r2SCAN+rVV10 run on CsRbGeOS₂ [No. 12] finished: Ge 4p orbital occupancy per atom = 1.6, mean energy of the filled germanium 4p states measured from the valence band edge = -4.82 eV, O 2p orbital occupancy per atom = 5.0, mean energy of the filled oxygen 2p states measured from the valence band edge = -2.97 eV, S 3p orbital occupancy per atom = 4.9, mean energy of the filled sulfur 3p states measured from the valence band edge = -0.92 eV
r²SCAN run on Ta₃MnGa₂C₂ [No. 156] finished: Ga 4p orbital occupancy per atom = 2.3, occupied Ga 4p band center relative to the Fermi level = -3.58 eV, C 2p orbital occupancy per atom = 3.3, occupied C 2p band center relative to the Fermi level = -5.25 eV
r2SCAN+U run on CuTi₃V₂(PO₄)₆ [No. 1] finished: P 3p orbital occupancy per atom = 1.0, mean energy of the filled phosphorus 3p states measured from the valence band edge = -7.49 eV, O 2p orbital occupancy per atom = 5.0, mean energy of the filled oxygen 2p states measured from the valence band edge = -5.27 eV
r²SCAN run on La₄Ni₂Al₅ [No. 10] finished: La 5d orbital occupancy per atom = 2.3, occupied La 5d band center relative to the Fermi level = -2.04 eV, La 4f orbital occupancy per atom = 0.2, occupied La 4f band center relative to the Fermi level = -1.26 eV, Ni 3d orbital occupancy per atom = 8.9, occupied Ni 3d band center relative to the Fermi level = -1.81 eV
r2SCAN+rVV10 run on Fr₂PS₅ [No. 2] finished: P 3p orbital occupancy per atom = 2.8, S 3p orbital occupancy per atom = 4.6, mean energy of the filled sulfur 3p states measured from the valence band edge = -2.36 eV
r2SCAN+rVV10 run on NpBr2F [R3m] finished: Np 6d orbital occupancy per atom = 1.2, mean energy of the filled neptunium 6d states measured from the valence band edge = -4.48 eV, Np 5f orbital occupancy per atom = 4.2, mean energy of the filled neptunium 5f states measured from the valence band edge = -0.17 eV, Br 4p orbital occupancy per atom = 5.3, mean energy of the filled bromine 4p states measured from the valence band edge = -3.09 eV
r²SCAN run on Mg₈PtIn₅ [No. 119] finished: Pt 5d orbital occupancy per atom = 9.4, occupied Pt 5d band center relative to the Fermi level = -3.63 eV, In 5s orbital occupancy per atom = 1.5, occupied In 5s band center relative to the Fermi level = -5.59 eV, In 5p orbital occupancy per atom = 2.9, occupied In 5p band center relative to the Fermi level = -2.83 eV
r²SCAN run on La₂Mg₄NiAu [No. 38] finished: Au 5d orbital occupancy per atom = 9.6, occupied Au 5d band center relative to the Fermi level = -5.33 eV
r²SCAN run on Sr₂AuGa [No. 11] finished: Au 5d orbital occupancy per atom = 9.8, occupied Au 5d band center relative to the Fermi level = -4.77 eV, Ga 4s orbital occupancy per atom = 1.6, occupied Ga 4s band center relative to the Fermi level = -5.93 eV, Ga 4p orbital occupancy per atom = 3.2, occupied Ga 4p band center relative to the Fermi level = -1.43 eV
r²SCAN run on Cs2GeW3O12 [C2] finished: W 5d orbital occupancy per atom = 3.1, mean energy of the filled tungsten 5d states measured from the valence band edge = -4.20 eV, O 2p orbital occupancy per atom = 4.9, mean energy of the filled oxygen 2p states measured from the valence band edge = -2.40 eV
r²SCAN run on Ca₃Cu₂Al₇ [No. 166] finished: Cu 3d orbital occupancy per atom = 9.7, occupied Cu 3d band center relative to the Fermi level = -3.66 eV, Al 3p orbital occupancy per atom = 2.6, occupied Al 3p band center relative to the Fermi level = -2.98 eV
r²SCAN run on Ba₂Pd₃Sn₄Bi [No. 115] finished: Ba 5p orbital occupancy per atom = 6.0, occupied Ba 5p band center relative to the Fermi level = -13.75 eV, Pd 4d orbital occupancy per atom = 9.4, occupied Pd 4d band center relative to the Fermi level = -3.01 eV, Sn 5s orbital occupancy per atom = 1.6, occupied Sn 5s band center relative to the Fermi level = -7.27 eV
r²SCAN run on Y(TeO₃)Br [No. 62] finished: Y 4d orbital occupancy per atom = 1.2, mean energy of the filled yttrium 4d states measured from the valence band edge = -2.55 eV, Te 5s orbital occupancy per atom = 1.3, mean energy of the filled tellurium 5s states measured from the valence band edge = -7.75 eV, Te 5p orbital occupancy per atom = 1.9, mean energy of the filled tellurium 5p states measured from the valence band edge = -3.89 eV
r²SCAN run on AcInTeO₆ [No. 163] finished: In 5s orbital occupancy per atom = 0.5, mean energy of the filled indium 5s states measured from the valence band edge = -4.56 eV, In 5p orbital occupancy per atom = 0.7, mean energy of the filled indium 5p states measured from the valence band edge = -2.88 eV, Ac 6d orbital occupancy per atom = 0.9, mean energy of the filled actinium 6d states measured from the valence band edge = -2.52 eV
r2SCAN+rVV10 run on Ba₂As₂Se₅ [No. 9] finished: Ba 5p orbital occupancy per atom = 6.0, occupied Ba 5p band center relative to the Fermi level = -13.58 eV, As 4s orbital occupancy per atom = 1.8, occupied As 4s band center relative to the Fermi level = -11.32 eV, As 4p orbital occupancy per atom = 2.9, Se 4p orbital occupancy per atom = 4.8
r²SCAN run on Y5Cu2Bi [I4/mcm] finished: Y 4d orbital occupancy per atom = 2.1, occupied Y 4d band center relative to the Fermi level = -1.52 eV, Cu 3d orbital occupancy per atom = 9.7, occupied Cu 3d band center relative to the Fermi level = -3.17 eV, Bi 6s orbital occupancy per atom = 1.6, occupied Bi 6s band center relative to the Fermi level = -11.36 eV